DFT results

crystal & symmetry & case & lab value & functional & remark & result \\
\hline
LuAlTa$_{2}$N$_{4}$O$_{2}$ & Fmm2 & - & - & DFT (r2SCAN) & - & lowest photon energy hν with α ≥ 10 μm⁻¹ 2.298 eV; spectral reflectance at 589 nm 28.37 %; n at 589 nm 3.229; 589 nm extinction coefficient 0.384; n at 193 nm 1.978; 193 nm extinction coefficient 1.618 \\
Tl$_{2}$CdSiS$_{4}$ & I$\bar{4}$2m & - & - & DFT-PBEsol & - & θ$_{D}$ from elastic constants 167.7 K \\
La2Zn5Al3 & P-4m2 & at 3 GPa & - & MACE-MPA-0 (machine-learned potential) & - & volume per atom 19.6 Å³/atom \\
rutile vanadium dioxide & P4$_{2}$/mnm & +1.5% [110] uniaxial strain, lateral dimensions fixed & - & MACE-MPA-0 (machine-learned potential) & - & elastic strain energy 2.556 meV per atom; uniaxial stress σ (positive in tension) 5.194 GPa \\
zinc-blende SrO & F-43m & - & SrO (Fm-3m): formation enthalpy = -589.1 kJ/mol (298 K) & hybrid DFT (HSE06) & - & formation energy from the elements -2.63 eV atom⁻¹ \\
Y$_{3}$P$_{2}$Bi & P$\bar{3}$m1 & at 1 GPa & - & MVS & - & N(E) within ~0.4 eV of E$_{F}$ 0.193 states/eV per atom \\
CuV$_{3}$O$_{8}$ & C2/m & biaxially strained by +1% in the (010) plane & - & hybrid DFT (HSE06) & doubtful & highest spin magnetic moment among all atomic sites 0.957 μB \\
calcium tetraborate & Cmcm & biaxially strained by +1.2% in the (001) plane & - & DD-r2SCANH & - & calculated lowest direct band-gap energy E$_{dir}$ 10.57 eV \\
ZrPd6Bi & P4/mmm & - & - & BEEF-vdW & doubtful & N(E) within ~0.2 eV of E$_{F}$ 0.501 states/eV per atom \\
WPt4Ag3 & I4/mmm & on the lattice of WPt4Cu3 & - & hybrid DFT (HSE06) & - & calculated E$_{g}$ 0.00 eV \\
TiCo4Al3 & I4/mmm & - & - & PET-OMat-S (machine-learned potential) & - & elastic stiffness constant C$_{44}$ 120.6 GPa; Hill-averaged Poisson ratio 0.311; polycrystalline longitudinal sound velocity 6.649 km s⁻¹; isotropic aggregate V$_{S}$ 3.483 km s⁻¹; θ$_{D}$ from elastic constants 507.2 K \\
PbHgSe$_{2}$ & C2/m & - & - & DFT (LDA) & - & N(E) within ~0.2 eV of E$_{F}$ 0.136 states/eV per atom \\